Calculated properties

crystal & symmetry & system & functional & result \\
\hline
Y2MgSe4 & Fd-3m & holes & HSE06 + spin-orbit coupling & thermopower S with 1e+18 carriers/cm³ at 600 K 619 μV K⁻¹; thermopower S with 1e+19 carriers/cm³ at 600 K 421 μV K⁻¹; thermopower S with 1e+20 carriers/cm³ at 600 K 230 μV K⁻¹; thermopower S with 1e+21 carriers/cm³ at 600 K 80 μV K⁻¹ \\
ordered Cd$_{0.75}$Zn$_{0.25}$Se & #215 & electrons in the conduction band & r²SCAN + spin-orbit coupling & thermopower S with 1e+18 carriers/cm³ at 600 K -301 μV K⁻¹; thermopower S with 1e+19 carriers/cm³ at 600 K -130 μV K⁻¹ \\
TiSiO$_4$ & #216 & electrons in the conduction band & HSE06 + spin-orbit coupling & thermopower S with 1e+18 carriers/cm³ at 600 K -816 μV K⁻¹; thermopower S with 1e+19 carriers/cm³ at 600 K -617 μV K⁻¹; thermopower S with 1e+20 carriers/cm³ at 600 K -419 μV K⁻¹; thermopower S with 1e+21 carriers/cm³ at 600 K -223 μV K⁻¹ \\
Tl$_2$CS$_3$ & #15 & electrons in the conduction band & HSE06 + spin-orbit coupling & thermopower S with 1e+18 carriers/cm³ at 600 K -654 μV K⁻¹; thermopower S with 1e+19 carriers/cm³ at 600 K -456 μV K⁻¹; thermopower S with 1e+20 carriers/cm³ at 600 K -263 μV K⁻¹; thermopower S with 1e+21 carriers/cm³ at 600 K -98 μV K⁻¹ \\